DFT results

monoclinic ZnSiAsP in #9 by at 0 K, r2SCAN+rVV10 → maximum clamped Pockels coefficient r^S 2.70 pm/V, largest product of refractive index cubed and clamped Pockels coefficient 88.6 pm/V, n³r^S/ε in the optimum orientation (ε ∥ applied field) 7.45 pm/V
tetragonal Al<sub>2</sub>GeTe in #122 by at 0 K, r2SCAN+rVV10 → maximum clamped Pockels coefficient r^S 3.01 pm/V, largest product of refractive index cubed and clamped Pockels coefficient 95.8 pm/V, n³r^S/ε in the optimum orientation (ε ∥ applied field) 7.80 pm/V
hexagonal gallium(III) sulfide by at 0 K, r2SCAN → maximum clamped Pockels coefficient r^S 4.13 pm/V, maximum clamped n³r/ε (ε along the applied field) 4.96 pm/V, n³r^S in the optimum orientation 54.1 pm/V
Zn3Al2Te6 in C2 by at 0 K, r2SCAN → maximum clamped Pockels coefficient r^S 4.21 pm/V, n³r^S in the optimum orientation 85.2 pm/V, maximum clamped n³r/ε (ε along the applied field) 8.47 pm/V
Cu4(SO4)Te in P213 by at 0 K, r2SCAN → maximum clamped Pockels coefficient r^S 5.07 pm/V, n³r^S/ε in the optimum orientation (ε ∥ applied field) 7.62 pm/V, largest product of refractive index cubed and clamped Pockels coefficient 111.1 pm/V
defect chalcopyrite zinc gallium selenide in #82 by at 0 K, r2SCAN → maximum clamped Pockels coefficient r^S 3.85 pm/V, maximum clamped n³r/ε (ε along the applied field) 6.89 pm/V, n³r^S in the optimum orientation 67.2 pm/V
hexagonal ScAlCO in #186 by at 0 K, r2SCAN → maximum clamped Pockels coefficient r^S 7.05 pm/V, n³r^S/ε in the optimum orientation (ε ∥ applied field) 7.13 pm/V, largest product of refractive index cubed and clamped Pockels coefficient 94.6 pm/V
orthorhombic cadmium zinc selenide Cd<sub>2</sub>ZnSe<sub>3</sub> in #36 by at 0 K, r2SCAN → maximum clamped Pockels coefficient r^S 3.70 pm/V, n³r^S/ε in the optimum orientation (ε ∥ applied field) 5.95 pm/V, largest product of refractive index cubed and clamped Pockels coefficient 60.4 pm/V
tetragonal barium triselenide in #113 by at 0 K, r2SCAN+rVV10 → maximum clamped Pockels coefficient r^S 1.06 pm/V, largest product of refractive index cubed and clamped Pockels coefficient 21.0 pm/V, n³r^S/ε in the optimum orientation (ε ∥ applied field) 1.704 pm/V
orthorhombic calcium yttrium beryllium oxide CaY<sub>2</sub>BeO<sub>5</sub> in #33 by at 0 K, r2SCAN → maximum clamped Pockels coefficient r^S 1.79 pm/V, maximum clamped n³r/ε (ε along the applied field) 0.77 pm/V, n³r^S in the optimum orientation 15.16 pm/V
orthorhombic strontium tin oxide SrSnO<sub>2</sub> in #59 by at 0 K, the Pockels tensor → maximum clamped Pockels coefficient r^S 0.00 pm/V, n³r^S/ε in the optimum orientation (ε ∥ applied field) 0.00 pm/V, largest product of refractive index cubed and clamped Pockels coefficient 0.00 pm/V
tetragonal copper cadmium gallium telluride CuCd<sub>2</sub>GaTe<sub>4</sub> in #82 by at 0 K, r2SCAN+rVV10 → maximum clamped Pockels coefficient r^S 7.48 pm/V, largest product of refractive index cubed and clamped Pockels coefficient 214.9 pm/V, n³r^S/ε in the optimum orientation (ε ∥ applied field) 17.96 pm/V
chalcopyrite copper gallium telluride in #122 by at 0 K, r2SCAN → maximum clamped Pockels coefficient r^S 7.86 pm/V, maximum clamped n³r/ε (ε along the applied field) 23.17 pm/V, n³r^S in the optimum orientation 313.0 pm/V
rhombohedral LiGe<sub>3</sub>SbSe<sub>5</sub> in #160 by at 0 K, r2SCAN+rVV10 → maximum clamped Pockels coefficient r^S 47.29 pm/V, largest product of refractive index cubed and clamped Pockels coefficient 3961.3 pm/V, n³r^S/ε in the optimum orientation (ε ∥ applied field) 33.08 pm/V
monoclinic gallium(III) telluride in #9 by at 0 K, r2SCAN → maximum clamped Pockels coefficient r^S 14.64 pm/V, maximum clamped n³r/ε (ε along the applied field) 32.34 pm/V, n³r^S in the optimum orientation 475.6 pm/V
tetragonal Li<sub>2</sub>SrSiSe<sub>4</sub> in #121 by at 0 K, r2SCAN → maximum clamped Pockels coefficient r^S 1.49 pm/V, maximum clamped n³r/ε (ε along the applied field) 1.69 pm/V, n³r^S in the optimum orientation 16.4 pm/V
CdZn3Se4 in I-42m by at 0 K, r2SCAN+rVV10 → maximum clamped Pockels coefficient r^S 3.12 pm/V, n³r^S in the optimum orientation 51.1 pm/V, maximum clamped n³r/ε (ε along the applied field) 5.35 pm/V
monoclinic PbY<sub>2</sub>Si<sub>2</sub>Se<sub>8</sub> in #9 by at 0 K, r2SCAN+rVV10 → maximum clamped Pockels coefficient r^S 3.85 pm/V, n³r^S in the optimum orientation 75.5 pm/V, maximum clamped n³r/ε (ε along the applied field) 4.63 pm/V
tetragonal lithium pyrosilicate in #113 by at 0 K, r2SCAN → maximum clamped Pockels coefficient r^S 0.11 pm/V, maximum clamped n³r/ε (ε along the applied field) 0.06 pm/V, n³r^S in the optimum orientation 0.452 pm/V
monoclinic Zr<sub>2</sub>SeS<sub>5</sub> in #6 by at 0 K, r2SCAN+rVV10 → maximum clamped Pockels coefficient r^S 6.79 pm/V, largest product of refractive index cubed and clamped Pockels coefficient 159.6 pm/V, n³r^S/ε in the optimum orientation (ε ∥ applied field) 15.76 pm/V
hexagonal Ca(SH)Br in #186 by at 0 K, r2SCAN+rVV10 → maximum clamped Pockels coefficient r^S 2.45 pm/V, largest product of refractive index cubed and clamped Pockels coefficient 12.6 pm/V, n³r^S/ε in the optimum orientation (ε ∥ applied field) 3.01 pm/V
LiNbO3-type ZnSnO3 in R3c by at 0 K, r2SCAN → maximum clamped Pockels coefficient r^S 2.24 pm/V, n³r^S/ε in the optimum orientation (ε ∥ applied field) 1.05 pm/V, largest product of refractive index cubed and clamped Pockels coefficient 20.5 pm/V
orthorhombic AgInTeS in #24 by at 0 K, r2SCAN → maximum clamped Pockels coefficient r^S 5.45 pm/V, maximum clamped n³r/ε (ε along the applied field) 11.01 pm/V, n³r^S in the optimum orientation 127.0 pm/V
monoclinic zinc azide in #14 by at 0 K, the Pockels tensor → maximum clamped Pockels coefficient r^S 0.00 pm/V, n³r^S/ε in the optimum orientation (ε ∥ applied field) 0.00 pm/V, largest product of refractive index cubed and clamped Pockels coefficient 0.00 pm/V